1. formation of Mo(CH3NCH2)(N(CH3)2)3* and H* from Mo(N(CH3)2)4* on the (110) surface of Mo with C preadsorbed at an areal density of 9.1 nm⁻², surface cell area 1.75 nm²: harmonic transition-state theory on rev-vdW-DF2 (remark: this method missed its lab check on clean surfaces' barriers; the layer has a lower arrangement that the search missed; the surface itself rearranges; counts from the reactant's rearranged layer; may include a further rebuilding of the surface) log10 of the probability of reaction per impinging gas molecule at 300 °C, provided the layer does not block it 0.0
2. one antimony atom incorporated on the cobalt sublattice of CoSi2 at 0.7 Å below the silicon-terminated (111) face, structural relaxation displaces antimony from the site: rev-vdW-DF2 (remark: this method missed its lab check on pure metals; the thin clean slab is slightly more stable with its upper planes slid) E_sub (Sb from SbH3(g) − 3/2 H2(g), Co to FM bulk Co) -0.41 eV
3. gas-phase reaction SiCl4 + (CH3)3CNH2 → SiCl3NHC(CH3)3 + HCl: ωB97X-D3(BJ) length of the first reactant's silicon–chlorine bond undergoing reaction 2.02 angstrom, MBO of the reacting Si–Cl bond in reactant 1 1.25, Hirshfeld partial charge on the Si atom of the first reactant 0.34 e, r(H-N) for the reacting bond of reactant 2 1.02 angstrom, H–N Mayer bond order in the second reactant (reacting bond) 0.99
4. Cr–I pair (neutral atoms, isolated), lowest-energy spin-unrestricted solution found: scalar-relativistic r²SCAN ⟨S²⟩ value at R = 1.3 Å 8.77, ⟨S²⟩ value at R = 1.4 Å 8.79, ⟨S²⟩ value at R = 1.5 Å 8.80, ⟨S²⟩ value at R = 1.6 Å 8.79, ⟨S²⟩ value at R = 1.8 Å 8.79, ⟨S²⟩ value at R = 2 Å 8.79